Crystal  Symmetry  System  Theory  Remark  Result
polar orthorhombic (Pca21) ZrO2 with N on 3.12% of the anion sites and compensating vacancies on 1.56% of the O sites  -  (001) film at +2% biaxial strain, Zr32O61N2 cell  LDA  not checked against measurements  unit-cell parameter a 5.312 Å; lattice parameter b 5.120 Å; lattice parameter c 4.984 Å
Ru(cyclo[CH2CHCHCHCHCH])(CO)3 adsorbed on Ru(0001) precovered with 10.1 O per nm²  -  supercell area of 1.59 nm²  rev-vdW-DF2  -  largest C-O bond length inside the adsorbate 1.17 Å
added Mo atom in organosilicate glass (SiCOH), methyl-to-silicon ratio 2:3  -  charge state +2, EF at midgap, averaged over the lowest-energy site of each cell  PBEsol on r²SCAN geometries  not checked against measurements; the glass is a bond-switching model  formation energy in the Mo-rich limit (bulk Mo reference) 6.56 eV; solution energy relative to a free Mo atom -0.56 eV
non-crystalline In–Ga–Zn oxide with [In]:[Ga]:[Zn] = 1:3:2  -  O atom (bonded to 1 In, 1 Ga and 1 Zn at 1.85 to 2.10 Å), defect-free, melt-quenched sample 1  LAK on r²SCAN geometries  such values missed their lab check; a learned potential made the glass  ¹⁷O C_Q 4.75 MHz
amorphous SiN:H network in which H makes up 20% of the atoms (Si44N62H26 cell)  -  reaction Si-N + H2S → Si-SH + H-N of one molecule with one Si-N bond, one representative 1.77 Å bond, attacked Si coordinated by 1 H and 3 N, leaving N by 3 Si at 106° and 126° to that bond  transition-state theory on r²SCAN+rVV10  not checked against measurements; the glass is a bond-switching model; other bonds change too; the highest of 2 saddles; rough, as the saddle's unstable mode wasn't resolved; a higher saddle may lie on the way; no tunnelling or back reaction  common logarithm of the preexponential factor A in s⁻¹ (T = 900 °C, zero-point contribution included) 13.1
(021) twin boundary in m-HfO2  -  -  r2SCAN  from thin grains and few k-points, so it can be tenths of an eV off  position of the highest occupied level relative to the bulk valence band edge -0.11 eV; lowest unoccupied state energy referenced to the bulk conduction-band minimum -0.03 eV
H2S adsorbed on bare Si(111), with adatoms and rest atoms (2×2)  -  coverage 0.65 per nm², intact  RPA+rSE@PBEsol//r²SCAN+rVV10  this method missed its lab check; at best metastable, as a reacted form is lower in r2SCAN+rVV10  binding energy to the surface (negative if bound) -0.32 eV
bare C54-phase TiSi2(001)  -  reaction Ru(chd)(CO)3 → Ru(chd)(CO)2* + CO* (with further changes of bonds; Ru(chd)(CO)3 = tricarbonyl(1,3-cyclohexadiene)ruthenium), surface cell area 1.57 nm²  r²SCAN+rVV10  not checked against measurements; other bonds change too; the slab has a lower form  reaction energy before product desorption, relative to the separated reactants -3.47 eV
β-Si3N4  P63/m  B on Si's site next to interstitial H, net spin 1 μB at charge -1 and 0 μB at charge -2, in a metastable form at charge -1  HISS  it has rearranged away from the named sites; one charge is never the lowest (negative U); the pair isn't bound at some charges; from an extrapolated curve; such barriers missed their lab check, and real ones can be far lower  classical barrier to hole trapping by the defect in charge state -2, from configuration-coordinate curves 0.87 eV
the gas-phase dissociative ionization e⁻ + Si3Cl8 → Si(SiCl3)Cl2⁺ + SiCl3 + 2 e⁻  -  parent molecule: octachlorotrisilane  ωB97M-V//ωB97X-D3(BJ)  not checked against measurements  thermochemical threshold at 0 K 10.69 eV
La3Ga  Pm-3m  r2SCAN structure  HSE06  the lattice has imaginary phonons at 295 K in one or more functionals  ⟨vF⟩ 4.56 ×10⁵ m/s
gaseous In(NMe2)2  -  name: bis(dimethylamido)indium  ωB97M-V//ωB97X-D3(BJ)  spin-contaminated  N 2p character of the orbital vacated on vertical ionization 47 %; In 5s character of the orbital vacated on vertical ionization 21 %; In 5p character of the orbital vacated on vertical ionization 15 %; H 1s character of the orbital vacated on vertical ionization 10 %; root-mean-square (RMS) radius of the orbital from which the electron is removed in vertical ionization 2.1 Å
the gas-phase ion-pair formation e⁻ + nBuNH2 → CH3CH2CH2CH2NH⁺ (rearranged) + H⁻ + e⁻  -  parent molecule: butylamine  B2GP-PLYP-D3(BJ)//ωB97X-D3(BJ)  not checked against measurements  thermochemical threshold at 0 K 8.75 eV
reaction 2 Ru(Me-amd)2(CO)2(g) + 4 SiHCl3(g) → Ru2Si3(s) + SiCl4(g) + 4 CH3NCCH2(g) + 4 HCN(g) + 4 CO(g) + 4 H2(g) + 8 HCl(g)  -  Me-amd: N,N'-dimethylacetamidinate  rev-vdW-DF2  this method missed its lab check, putting depositions too far uphill  electronic contribution to the reaction energy 20.90 eV; reaction free energy at 200 °C with each gas at 1 bar 5.77 eV; reaction free energy at 300 °C with each gas at 1 bar 3.09 eV; reaction free energy at 400 °C with each gas at 1 bar 0.40 eV
dissociation of adsorbed CCH2CHC into adsorbed CCHCHC and H on Ir(111)  -  -  harmonic transition-state theory on r²SCAN+rVV10//rev-vdW-DF2  the same calculation in rev-vdW-DF2 missed its lab check on barriers  log10 k_fwd (s⁻¹) at 200 °C 6.4; log10 k_fwd (s⁻¹) at 300 °C 7.6; log10 k_fwd (s⁻¹) at 400 °C 8.4; log10 of the reverse rate constant in s⁻¹ at 300 °C, per site at unit coverages 4.3
InGaZnO4 (amorphous, low density, 5.24 g/cm³)  -  O atom (bonded to 2 In, 1 Ga and 1 Zn; 3.81 Å from the defect) at an O vacancy (charge +2; the missing O was bonded to 2 In and 2 Zn; nearest metals In at 2.4 Å, Zn at 2.4 Å, Zn at 2.5 Å, In at 2.7 Å and Ga at 3.4 Å)  r2SCAN  not checked against measurements; a learned potential made the glass; without the cell's charged background, about 0.2 eV higher per unit of positive charge; with the core hole its sign may differ  initial-state ΔBE(O 1s) vs. the O mean in the defect-free film -0.05 eV; change in the atom's initial-state O 1s binding energy on introducing the defect 0.20 eV
polar o-phase HfO2:Ce (12.5% of cations) with the Ce atoms clustered on neighbouring sites  -  cell and ions relaxed to zero stress, Hf28Ce4O64 cell, single-domain state, 1 along the long axis, 3 along P measured from the fluorite phase  LDA  not checked against measurements  piezoelectric stress coefficient e33 -1.60 C/m2; piezoelectric stress coefficient e31 -1.07 C/m2; piezoelectric stress coefficient e32 -1.29 C/m2; piezoelectric stress coefficient e15 -0.07 C/m2; piezoelectric stress coefficient e24 0.71 C/m2
anatase TiO2 with beryllium replacing 1 of the titanium atoms and 1 beryllium interstitial in every 16 formula units  -  lowest-energy configuration found, zero stress, space group P1, axes of the ideal anatase cell with a ≤ b  r²SCAN+rVV10  not checked against measurements; includes local shifts around the defects  average polar displacement of Ti along a 0.045 Å; mean polar displacement Δ_Ti along b 0.005 Å; mean Ti polar displacement ⟨uc⟩ 0.020 Å
Ar–Ca pair (neutral atoms, isolated)  -  lowest-energy electronic solution found, classical scattering integral over the repulsive part of the pair potential, energy as ECM  scalar-relativistic Hartree-Fock  not checked against measurements  momentum-transport cross section for collisions at 100 eV 3.89 Å²; momentum-transport cross section for collisions at 300 eV 2.09 Å²; momentum-transport cross section for collisions at 1000 eV 0.939 Å²; momentum-transport cross section for collisions at 3000 eV 0.406 Å²
reaction TaNF* + H* → TaN* + HF* on N-terminated ε-TaN(10-11)  -  -  harmonic transition-state theory on RPBE//rev-vdW-DF2  a reactant or product has no intact minimum  log10 of the forward rate constant in s⁻¹ at 200 °C, per site at unit coverages -26.8; log10 of the forward rate constant in s⁻¹ at 300 °C, per site at unit coverages -19.7; log10 of the forward rate constant in s⁻¹ at 400 °C, per site at unit coverages -14.7
CH3CH(CH3)NCH2 on the mixed nickel/silicon-terminated NiSi (111) surface  -  -  RPBE//rev-vdW-DF2  the same calculation in rev-vdW-DF2 missed its lab check on binding energies  ΔG_ads (harmonic approximation, 200 °C, 10 Pa) 0.18 eV; ΔG_ads (harmonic approximation, 300 °C, 10 Pa) 0.47 eV; ΔG_ads (harmonic approximation, 400 °C, 10 Pa) 0.76 eV
H3PO4-promoted Si–N hydrolysis of the silicon nitride model cluster Si(NH2)F2-NH2 in water  -  3 additional explicit H₂O, etchant at 1 mol L⁻¹, associative reaction path  LC-ωPBE-D3(BJ)/SMD//B3LYP-D4  this method missed its lab check; the change with temperature is unreliable; ωB97M-V's Si-N barriers are far below those from measured etch rates  decadic logarithm of the Eyring–Polanyi rate per bond in s⁻¹ at 80 °C with etchant at 1 mol dm⁻³ 2.5; decadic logarithm of the Eyring–Polanyi rate per bond in s⁻¹ at 160 °C with etchant at 1 mol dm⁻³ 4.7
bare Al(111) following iodine adsorption, 4.8 × 10¹⁴ cm⁻² I added  -  reaction I(g) → I(surface), 0.83 nm² supercell  rev-vdW-DF2//r²SCAN+rVV10  r2SCAN+rVV10 missed its lab check  ΔEr averaged over coverage from 0 to this value -2.51 eV
near-interfacial oxygen vacancy in the Al2O3/GaN(0001) system  -  1.1 Å into the amorphous Al2O3 from interface 2, the N face, (000-1), of GaN against Al2O3, total charge +1, reaction: H in the O vacancy → the vacancy + H on a nearby anion  HSE06 + transition-state theory with a kT/h prefactor  one path at one site in one model; not checked against measurements  log10(kf/s⁻¹) with zero-point energy correction at 125 °C -13.4; log10(kf/s⁻¹) with zero-point energy correction at 400 °C -2.4; log10(k_reverse [s⁻¹]) at 125 °C, incl. ZPE 4.3; log10(k_reverse [s⁻¹]) at 400 °C, incl. ZPE 8.1
Co–W pair (neutral atoms, isolated)  -  lowest state identified, spin-unrestricted SCF  scalar-relativistic PBE0  unlike r2SCAN's  2M_S at R = 0.45 Å 1; 2M_S at R = 0.7 Å 3
an adlayer of Cp on Al/Ir-terminated IrAl(110)  -  1.79 nm² cell  r²SCAN+rVV10//rev-vdW-DF2  not checked against measurements; a forced packing, past saturation  adlayer formation energy per adsorbate at 4.5/nm², with gaseous CH4 and H2 as reference states 6.10 eV
the reaction AlCl* + H* → Al* + HCl* on Al/Co-terminated CoAl(110)  -  -  harmonic transition-state theory on RPBE//rev-vdW-DF2  no saddle was found on the path  log10 of the forward rate constant in s⁻¹ at 200 °C, per site at unit coverages -13.3; log10 of the forward rate constant in s⁻¹ at 300 °C, per site at unit coverages -8.4; log10 of the forward rate constant in s⁻¹ at 400 °C, per site at unit coverages -5.0
single Cu impurity atom in glassy SiOₓ with x = 1.5  -  charge state -1, averaged over the lowest-energy site in each cell  r2SCAN  this method missed its lab check; the glass is a bond-switching model  shortest interatomic distance from Cu 2.21 Å
H interstitial close to the Si(110)/SiO2 interface  -  interface 2, 0.0 Å deep in Si, 1 bonded O neighbours when charged +1, 1 bonded Si when charged -1  TASK  one site in one model; a metastable level in HSE06; a charge may be bound only by the small cell; the same calculation in HSE06 missed its lab check  thermodynamic transition level ε(0/-1) relative to the Si valence band maximum 0.28 eV
As-doped Mo(111) (one substitutional dopant, site 5.2 Å below the surface)  -  -  rev-vdW-DF2  this method missed its lab check on pure metals  reaction energy of As-for-Mo substitution by AsH3 gas, with 3/2 H2(g) and solid Mo as by-products -0.16 eV
4H-silicon carbide  P6_3mc  point defect N_i, total spin moment of 0 μB in the +1 charge state and 1 μB in the 0 charge state  HSE06 + one-dimensional multiphonon theory  other routes probably dominate; such values missed their lab check badly, and real capture can be far faster  direct non-radiative multiphonon capture cross-section for electrons at 300 K, defect initially in charge state +1 1.4e-22 cm²; direct non-radiative multiphonon capture cross-section for electrons at 150 K, defect initially in charge state +1 1.3e-22 cm²; direct non-radiative multiphonon capture cross-section for electrons at 450 K, defect initially in charge state +1 3.5e-22 cm²; electron capture coefficient Cn at 300 K by direct multiphonon capture, initial charge state +1 2.8e-15 cm³/s; Ea of the electron capture cross section around 300 K, defect initially in charge state +1 0.03 eV
orthorhombic Hf0.5Zr0.5O2(100)/amorphous SiO2 stack  -  Zr atom (bonded to 6 O at 2.01 to 2.36 Å; 2.2 Å from the defect's centre; 3.7 Å into the orthorhombic Hf0.5Zr0.5O2 from the interface) at an O vacancy (charge 0; 1.8 Å into the orthorhombic Hf0.5Zr0.5O2 from the interface) in a stack  r²SCAN ΔSCF on HSE06 geometries  atoms' shifts narrowly missed their lab check; one small model of the interface; the alloy is an ordered stand-in  EB(Zr 3d, with defect) − EB(Zr 3d, same atom without defect) -0.98 eV